Computed values

1. NbWRu6Si4 (I4/mmm), +1% uniaxial strain along [001], other dimensions held: DFT (PBEsol) density of states within about 0.4 eV of the Fermi energy 0.526 states/eV per atom, strain energy E<sub>s</sub> 1.886 meV per atom, uniaxial stress (tension positive) 4.203 GPa
2. Sn<sub>3</sub>TiC<sub>4</sub> (P3m1): PBEsol+DMFT largest long-lived d-shell local moment in the paramagnetic state 0.000 μ_B, largest instantaneous d-electron local moment 1.445 μ_B
3. CoMo<sub>2</sub>P (Amm2): HISS calculated band gap 0.00 eV
4. GaInCu<sub>2</sub>Se<sub>4</sub> (I-4): r2SCAN meta-GGA average volume per atom 23.2 Å3/atom
5. Al<sub>4</sub>AgNi<sub>2</sub>Co (P4/mmm): DFT (PBEsol) resistivity ρ at 300 K 11.5 micro-ohm cm
6. ZnMg<sub>3</sub>S<sub>2</sub>Se<sub>2</sub> (C2): SG4 (remark: doubtful: it includes the strain energy of another functional's geometry) alloy formation enthalpy from the I-42d parent compounds Mg<sub>2</sub>SSe and Zn<sub>2</sub>SSe 8.626 meV per atom
7. TaTiBa<sub>2</sub>O<sub>6</sub> (P4/mmm), lattice fixed to that of Ba<sub>2</sub>ZrTaO<sub>6</sub>: r2SCAN+D3(BJ) density of states within about 0.2 eV of the Fermi energy 0.280 states/eV per atom
8. AgCuSc (I4mm): HSE06 hybrid DFT calculated band gap 0.00 eV
9. ordered Ba<sub>0.5</sub>Sr<sub>0.5</sub>Te (P4/mmm), at 3 GPa: r2SCAN meta-GGA relative volume change -7.491 %
10. Li2CN2 (R-3m): DFT (PBEsol) calculated minimum direct energy gap 4.169 eV
11. Al<sub>3</sub>ZnBa (I4mm): DFT (PBEsol) average volume per atom 22.0 Å3/atom
12. HfIn<sub>2</sub>ZnO<sub>6</sub> (R3): MACE-MPA-0 (machine-learned potential) Hill shear modulus 50.68 GPa, VRH-averaged elastic modulus E 136.1 GPa, C11 247.3 GPa, C12 128.1 GPa, C13 91.72 GPa, C33 200.3 GPa
13. AlGa<sub>2</sub>NAs<sub>2</sub> (Cm): r2SCAN meta-GGA density of states within about 0.4 eV of the Fermi energy 0.027 states/eV per atom
14. Sc<sub>2</sub>Se (P4/nmm): MACE-MPA-0 (machine-learned potential) (remark: without LO-TO splitting) top zone-centre optical mode 219 cm⁻¹
15. PbO<sub>2</sub> (Pnnm), at 3 GPa: r2SCAN meta-GGA minimum optical phonon frequency ω<sub>min</sub> at the Γ point (imaginary modes negative) 58.01 cm⁻¹
16. Sn<sub>3</sub>Ba<sub>2</sub>O<sub>8</sub> (C2/m): HSE06 hybrid DFT shortest Sn–neighbor distance in the first coordination shell 2.046 Å, distance from Sn to its farthest first-shell neighbor 2.199 Å
17. MgBe<sub>5</sub>S<sub>4</sub>Te<sub>2</sub> (P3m1): MACE-MPA-0 (machine-learned potential) minimum optical phonon frequency ω<sub>min</sub> at the Γ point (imaginary modes negative) 45.94 cm⁻¹
18. PtN<sub>2</sub> (Pa-3), +0.8% biaxial strain parallel to (001): r2SCAN meta-GGA minimum optical phonon frequency ω<sub>min</sub> at the Γ point (imaginary modes negative) 176.0 cm⁻¹, relative permittivity ε<sub>r</sub> (electronic contribution, averaged over directions) 18.69, static refractive index n(0) averaged over directions 4.323
19. NiGe (I4<sub>1</sub>/amd): r2SCAN meta-GGA density of states within about 0.2 eV of the Fermi energy 0.681 states/eV per atom, average Fermi velocity 3.999 10⁵ m/s, ħω_p (directional average) 5.718 eV, free-carrier plasma energy in the ab plane 6.097 eV, ħω_p,c 4.871 eV, (ρλ)_avg over directions 7.819 10⁻¹⁶ Ω m²
20. MnAu2Ga (Fm-3m), -1.2% uniaxial strain along [110]: SCAN+rVV10 net magnetization 1.04 μB per atom
21. Ti<sub>2</sub>ScN<sub>3</sub> (P-3m1): AM05 density of states within about 0.2 eV of the Fermi energy 0.318 states/eV per atom
22. InSr<sub>3</sub>O (Pm-3m), +2% biaxial strain parallel to (001): SevenNet-l3i5 (machine-learned potential) minimum optical phonon frequency ω<sub>min</sub> at the Γ point (imaginary modes negative) 65.39 cm⁻¹
23. CaAg2Se2 (P-3m1): DFT-LDA C13 48.56 GPa, C33 98.78 GPa, C44 27.67 GPa, VRH Poisson's ratio 0.331, polycrystalline longitudinal sound velocity 4.005 km/s, shear sound speed (polycrystalline) 2.014 km/s
24. TiNbWRu (Pmmm): DFT (PBEsol) bulk modulus K 237 GPa